Computed values

Mg at the (11-21)[1-100] symmetric tilt grain boundary in hcp Ru, substituting for Ru on the boundary plane, one solute atom per 0.84 nm² | DFT (r2SCAN) (remark: this method missed its lab check) | solute segregation energy, referenced to a substitutional site in bulk Ru (negative values favour segregation): -0.49 eV